Computed values

When sudburyite (palladium antimonide) is calculated with revPBE, the D(E) averaged from about 0.2 eV below to about 0.2 eV above E$_F$ is 0.450 states/eV per atom.
When a 2D form of Pb$_4$SO$_3$ is calculated with HSE06@PBE, the calculated band gap is 2.59 eV.
We ran vdW-DF-cx on a (0 1 0)-oriented surface of TlGaAlP$_3$ [No. 44] (d$_{slab}$ = 6.0 Å) and found that its E$_{vac}$ − E$_{CBM}$ is 4.87 eV.
When ZnCd$_3$Se$_4$ [No. 121] is calculated with PBE+D3(BJ) (remark: doubtful: the cell and its end members may not have kept one structure), the ZnSe–CdSe mixing energy (P4/nmm endmembers as reference) is 17.13 meV/atom.
We ran PBE on a (001)-oriented slab of molybdenum (around 8 angstroms thick, outermost molybdenum swapped out for tungsten) and found that its work function Φ is 4.24 eV.
We ran LDA on a (1 0 1)-oriented surface of MgTaNbO$_6$ [No. 113] (d$_{slab}$ = 8.4 Å) (remark: doubtful: it includes the strain energy of another functional's geometry) and found that its surface formation energy is 1.39 J m-2.
When a (0 0 1)-oriented surface of gold [No. 225] (d$_{slab}$ = 12.5 Å) is calculated with PBE, the work function Φ is 5.05 eV. In the lab, it shows a work function of 5.47 eV (fcc, single crystal, (001) face).
We ran LDA on a (1 0 0)-oriented surface of LiBiSeTe [No. 31] (d$_{slab}$ = 8.9 Å) and found that its ionization potential is 5.12 eV.